Simulation summary

At the DFT-PBEsol level, ordered Hf0.5Zr0.5SiO4 (space group P2) shows an enthalpy of formation of -3.02 eV atom⁻¹.

At the DFT-r2SCAN level, Nb4VSi (space group P4/mcc) (remark: doubtful: it includes the strain energy of another functional's geometry) shows an enthalpy of formation of -0.15 eV atom⁻¹.

According to DFT-PBE, Na3H6AsO7 (space group R3) has an enthalpy of formation of -1.36 eV atom⁻¹.

At the PET-OMAD-S (machine-learned potential) level, HfPtS4 (space group P2/m) (remark: doubtful: it includes the strain energy of another functional's geometry) shows an enthalpy of formation of -0.92 eV atom⁻¹.

According to optB86b-vdW, Zn3PbSSe2Te (space group Pm) has an enthalpy of formation of -0.50 eV atom⁻¹.

According to DFT-r2SCAN, WC-type molybdenum mononitride (space group P-6m2) has an enthalpy of formation of -0.41 eV atom⁻¹. Experimentally, MoN (phase not stated) has a formation enthalpy of -17 kcal/mol.

According to DFT-PBE, AlGa3N3As (space group Cm) has an enthalpy of formation of -0.36 eV atom⁻¹.

At the RPBE level, LaYTi2S6 (space group Fm-3m) shows an enthalpy of formation of -1.31 eV atom⁻¹.

At the PET-OMAD-S (machine-learned potential) level, WN (space group F-43m) shows an enthalpy of formation of 0.06 eV atom⁻¹. Experimentally, WN (phase not stated) has a formation enthalpy of -24 kJ/mol.

At the SevenNet-0 (machine-learned potential) level, PtRuNi2Si4 (space group Pm) shows an enthalpy of formation of -0.60 eV atom⁻¹.

According to DFT-r2SCAN, ordered GeSe0.25Te0.75 (space group C2/m) has an enthalpy of formation of -0.02 eV atom⁻¹.

At the PET-OMat-S (machine-learned potential) level, CaIn (space group I4/mmm) shows an enthalpy of formation of -0.49 eV atom⁻¹.

At the LAK level, K2AuInCl6 (space group Fm-3m) (remark: doubtful: it includes the strain energy of another functional's geometry) shows an enthalpy of formation of -1.54 eV atom⁻¹.

According to DFT-PBEsol, CrP (space group P63/mmc) has an enthalpy of formation of -0.07 eV atom⁻¹. As measured, CrP (Pnma) has a formation enthalpy of -0.5529 eV/atom (298 K).

According to DFT (LDA), ordered Sn0.5Ge0.5S (space group Cmc2_1) (remark: doubtful: it includes the strain energy of another functional's geometry) has an enthalpy of formation of -0.41 eV atom⁻¹.

According to PBE+D3(BJ), In3GaTeSe3 (space group P3m1) has an enthalpy of formation of -0.43 eV atom⁻¹.

At the revTPSS level, ordered PtGe0.125Si0.875 (space group Pm) (remark: doubtful: it includes the strain energy of another functional's geometry) shows an enthalpy of formation of -0.67 eV atom⁻¹.

At the DFT-r2SCAN level, Y2Sc2InN5 (space group C2/m) shows an enthalpy of formation of -1.61 eV atom⁻¹.

At the DFT-r2SCAN level, TiSiO4 (titanium orthosilicate) (space group F-43m) shows an enthalpy of formation of -3.13 eV atom⁻¹.

According to DFT-PBEsol, corundum-type titanium(III) oxide (remark: doubtful: it includes the strain energy of another functional's geometry) has an enthalpy of formation of -3.01 eV atom⁻¹. In the lab, it shows a formation enthalpy of -367 kcal/mol, or -3.18 eV/atom (corundum).

At the WC level, ZnGa2 (space group Fm-3m) shows an enthalpy of formation of 0.02 eV atom⁻¹.

At the DFT (LDA) level, PdNi3 (space group Cmmm) (remark: doubtful: it includes the strain energy of another functional's geometry) shows an enthalpy of formation of 0.10 eV atom⁻¹.

At the WC level, Ba2Au3Sb3O8 (space group R32) (remark: doubtful: it includes the strain energy of another functional's geometry) shows an enthalpy of formation of -1.09 eV atom⁻¹.

At the optB86b-vdW level, Mo2SeTe3 (space group Imm2) (remark: doubtful: it includes the strain energy of another functional's geometry) shows an enthalpy of formation of -0.35 eV atom⁻¹.

According to DFT-r2SCAN, Pb2SiC (space group Cm) has an enthalpy of formation of 0.47 eV atom⁻¹.

At the DFT-PBEsol level, SrGeCO (space group P3m1) shows an enthalpy of formation of 0.14 eV atom⁻¹.

At the PET-MAD-S 1.6 (machine-learned potential) level, InGa5As2Sb4 (space group P3m1) shows an enthalpy of formation of -0.28 eV atom⁻¹.

According to DFT-PBEsol, SiO2 (silica) (space group I4_1/amd) has an enthalpy of formation of -2.76 eV atom⁻¹. As measured, SiO2 (cristobalite) has a formation enthalpy of -909.5 kJ/mol (298 K, marked uncertain).

At the TPSS level, ScAlPAs (space group Pmn2_1) (remark: doubtful: it includes the strain energy of another functional's geometry) shows an enthalpy of formation of -0.77 eV atom⁻¹.

At the PET-OMat-S (machine-learned potential) level, ordered Ta0.75Nb0.25Ge (space group Pmmm) shows an enthalpy of formation of 0.06 eV atom⁻¹.

According to DFT-r2SCAN, ScNbO4 (scandium niobate) (space group P2_1) (remark: doubtful: it includes the strain energy of another functional's geometry) has an enthalpy of formation of -3.38 eV atom⁻¹.

At the WC level, RbLaHf2O6 (space group P4/mmm) shows an enthalpy of formation of -3.30 eV atom⁻¹.